DFT results

Q: What does GGA-PBEsol give for orthorhombic Ir6ZnAl5 intermetallic in Cmmm, #65?
A: The volume per atom is 13.4 Å3/atom.

Q: What does PET-OMat-S (machine-learned potential) give for rhombohedral cadmium molybdenum fluoride (CdMoF6) in R-3, #148 (ε_biax = +1.6% in the (0001) plane, all other strains zero) (remark: doubtful: it relaxed to a cell whose proportions differ from the given one's by over 8%)?
A: The strain energy is 0.623 meV atom⁻¹ and the average in-plane stress (tensile positive) is 0.351 GPa.

Task: estimate the HSE06 result for cubic CoLiC4O4 in P-43m, #215 (P = 2 GPa).
Answer: volume per atom 16.4 Å3/atom

Q: What does SOGGA give for tetragonal scandium cobalt carbide (ScCoC2) in P4/nmm, #129?
A: The density of states within about 0.2 eV of the Fermi energy is 0.175 states/eV per atom.

Q: What does HSE06 give for ScInC3N6 in Cm (on the lattice of YScC3N6)?
A: The E_onset (α = 10 μm⁻¹) is 3.722 eV, the optical reflectivity at a wavelength of 589 nm is 15.37 %, the index of refraction at 589 nm is 2.290, the extinction coefficient k at 589 nm is 0.000, the index of refraction at 193 nm is 1.955 and the extinction coefficient k at 193 nm is 1.037.

Task: estimate the HSE06+D3 result for hexagonal ordered GaSe0.75S0.25 in P63mc, #186 (P = 6 GPa).
Answer: computed lowest direct bandgap 2.148 eV

Q: What does SCAN give for Co4N in Pm-3m (-1% uniaxial strain along [001])?
A: The volume per atom is 10.1 Å3/atom.

Task: estimate the r²SCAN result for rhombohedral La8P3NS3 in R-3m, #166.
Answer: formation enthalpy -1.91 eV atom⁻¹